SbB<sub>3</sub>P<sub>3</sub>As (#8) by LDA (remark: doubtful: it includes the strain energy of another functional's geometry) → ΔH<sub>f</sub> 0.18 eV per atom
Ge3SnSe2Te2 (P4mm) by MS0 (remark: doubtful: it includes the strain energy of another functional's geometry) → ΔH<sub>f</sub> -0.13 eV per atom
YAgAl (#12) by PET-OMat-S (machine-learned potential) → ΔH<sub>f</sub> -0.43 eV per atom
PbAl<sub>2</sub>S<sub>4</sub> (#97) by PET-MAD-S 1.6 (machine-learned potential) → ΔH<sub>f</sub> -1.14 eV per atom
WReS<sub>2</sub>Se<sub>2</sub> (#156) by mBEEF (remark: doubtful: it includes the strain energy of another functional's geometry) → ΔH<sub>f</sub> -0.31 eV per atom
NbMnGa (#107) by r2SCAN (remark: doubtful: it relaxed to a cell whose proportions differ from the given one's by over 8%) → ΔH<sub>f</sub> -0.14 eV per atom
NbIrCuAl<sub>5</sub> (#156) by r2SCAN → ΔH<sub>f</sub> -0.43 eV per atom
Ni<sub>6</sub>CuAgIn<sub>4</sub> (#139) by AM05 → ΔH<sub>f</sub> -0.05 eV per atom
HfP2O6F2 (P-3m1) by r2SCAN (remark: doubtful: it includes the strain energy of another functional's geometry) → ΔH<sub>f</sub> -3.05 eV per atom
PuSb (P4/mmm) by PBEsol → ΔH<sub>f</sub> -0.75 eV per atom [measured: PuSb (Fm-3m): formation enthalpy -150 kJ/mol (298 K)]
titanium(IV) selenide (TiSe<sub>2</sub>) (#166) by PET-MAD-S 1.6 (machine-learned potential) (remark: doubtful: it includes the strain energy of another functional's geometry) → ΔH<sub>f</sub> -1.31 eV per atom
ZrRuCoGa (#216) by PBEsol → ΔH<sub>f</sub> -0.53 eV per atom
GeSi<sub>5</sub> (#13) by optB88-vdW (remark: doubtful: it includes the strain energy of another functional's geometry) → ΔH<sub>f</sub> 0.01 eV per atom
MnFeF<sub>6</sub> (#148) by BLYP (remark: not the ground state; doubtful: it includes the strain energy of another functional's geometry) → ΔH<sub>f</sub> -2.39 eV per atom
Li<sub>2</sub>PbSi (#216) by PBEsol → ΔH<sub>f</sub> 0.00 eV per atom
YReFe<sub>4</sub> (#216) by PBEsol → ΔH<sub>f</sub> 0.13 eV per atom
Ru<sub>3</sub>Ir (#25) by PBEsol → ΔH<sub>f</sub> -0.05 eV per atom
Mg<sub>7</sub>SnO<sub>8</sub> (#166) by LDA (remark: doubtful: it includes the strain energy of another functional's geometry) → ΔH<sub>f</sub> -2.85 eV per atom
KAg<sub>2</sub>BiCl<sub>6</sub> (#148) by PBEsol → ΔH<sub>f</sub> -0.99 eV per atom
Y4LuSb5 (I4/m) by MACE-MPA-0 (machine-learned potential) → ΔH<sub>f</sub> -1.14 eV per atom
TiWMo₂Co₁₂ (P6̄m2, no. 187) by PET-OMat-S (machine-learned potential) → ΔH<sub>f</sub> -0.13 eV per atom
BaRh<sub>2</sub>Sb<sub>2</sub> (#139) by PET-MAD-S 1.6 (machine-learned potential) → ΔH<sub>f</sub> -0.78 eV per atom
Ni4In2SnSb (Pm) by PBEsol → ΔH<sub>f</sub> -0.19 eV per atom
Sr<sub>3</sub>Li<sub>2</sub>Zn<sub>2</sub>As<sub>4</sub> (#164) by PBEsol → ΔH<sub>f</sub> -0.84 eV per atom
Mg2WMoN4 (P-6m2) by PBEsol → ΔH<sub>f</sub> -1.05 eV per atom
Hf<sub>3</sub>AlAs (#63) by LDA (remark: doubtful: it includes the strain energy of another functional's geometry) → ΔH<sub>f</sub> -0.43 eV per atom
ZrSc<sub>2</sub>Ti<sub>3</sub>Sn<sub>3</sub> (#38) by optB88-vdW → ΔH<sub>f</sub> -0.32 eV per atom
Ni3C (P6322) by PBEsol → ΔH<sub>f</sub> 0.02 eV per atom [measured: Ni3C (R-3c): formation enthalpy 9.2 kcal/mol (298 K)]
HfFeIr<sub>2</sub> (#123) by MACE-MPA-0 (machine-learned potential) → ΔH<sub>f</sub> -0.57 eV per atom
Zr4AuCu (I422) by r2SCAN → ΔH<sub>f</sub> -0.27 eV per atom
AuAg (Pm-3m) by RPA@r2SCAN → ΔH<sub>f</sub> -0.01 eV per atom [measured: Ag0.5Au0.5 (alloy, Fm-3m): formation enthalpy -0.95 kcal/mol (solid solution)]
PdTeO<sub>3</sub> (#11) by LDA (remark: doubtful: it includes the strain energy of another functional's geometry) → ΔH<sub>f</sub> -1.01 eV per atom